{"compound": "Mo4Ni3O15", "space_group": "#2", "method": "r2SCAN+U+rVV10", "density [g/cm³]": 5.18, "energy above competing phases [meV/atom]": 37}
{"compound": "SnLi2TeO6", "space_group": "#34", "method": "DFT (r2SCAN)", "electronic permittivity by r2SCAN": 3.52}
{"compound": "Cs3SeS4", "space_group": "#2", "method": "r2SCAN+rVV10", "shear modulus [GPa]": 4, "Young's modulus [GPa]": 11}
{"compound": "V5TiC6", "space_group": "#12", "method": "r2SCAN, harmonic", "lowest optical phonon at Γ (negative if imaginary) by r2SCAN [cm⁻¹]": 136, "highest phonon at Γ without the LO shift by r2SCAN [cm⁻¹]": 743, "lowest phonon among the waves that double the cell (negative if imaginary) by r2SCAN [cm⁻¹]": 117, "most imaginary phonon (negative, or 0 if there is none) by r2SCAN [cm⁻¹]": 0, "top of the phonon spectrum by r2SCAN [cm⁻¹]": 744, "mean phonon frequency by r2SCAN [cm⁻¹]": 429}
{"compound": "Ta3ZrN6", "space_group": "#11", "method": "DFT (r2SCAN)", "net magnetic moment [μB/atom]": 0.00}
{"compound": "Lu3GeC", "space_group": "#63", "method": "DFT (r2SCAN)", "largest atomic moment [μB]": 0.07, "magnetisation [T]": 0.00, "size of the spin polarisation at Fermi level [%]": 0.00}
{"compound": "MoYN3", "space_group": "#15", "method": "DFT (r2SCAN)", "formation energy [eV/atom]": -1.12}
{"compound": "PdCu27LuSr13O28", "space_group": "#1", "method": "B3LYP", "theoretical band gap [eV]": 2.65}
{"compound": "copper zinc silicon selenide", "space_group": "#113", "method": "DFT (r2SCAN)", "bulk modulus [GPa]": 70}
{"compound": "SrCa3Ga4Al2O14", "space_group": "#8", "method": "DFT (r2SCAN)", "hole self-trapping energy [eV]": 1.62, "depth of the self-trapped hole's level [eV]": 3.22}
{"compound": "sodium lanthanum sulfide", "space_group": "#12", "method": "DFT (r2SCAN)", "shear modulus [GPa]": 26, "Young's modulus [GPa]": 66}
{"compound": "Be4HgTe5", "space_group": "#115", "system": "H_i", "method": "the study of a defect (r2SCAN+rVV10, against HSE06's band edges)", "defect's formation energy in mid-gap, under the growth that favours it [eV]": 1.10}